AlClI3 adsorbed on Al-terminated γ-TiAl(110) was studied in rev-vdW-DF2 (remark: this method missed its lab check; a bond is so stretched that an adsorbate may be little more than its pieces), where its E_form using solid Al and HCl, HI and H2 gases as references equals -5.87 eV.